Computed values

compound & symmetry & case & method & remark & gallium-69 contact hyperfine constant [MHz] & Ga-69 dipolar hyperfine constant A$_{dip}$ (A∥ = A$_{iso}$ + 2A_dip) [MHz] \\
\hline
wurtzite GaN & P63mc & Al on Ga's site next to Mn on Ga's site, charge -1, spin 5/2, about C1 symmetry, nucleus: Ga with 4 N at 1.90 to 1.96 Å, 3.2 Å from the atom with the most spin & DD-PBE0 on HSE06 geometries & the isotropic part lacks core polarization & 8.96 & 0.56 \\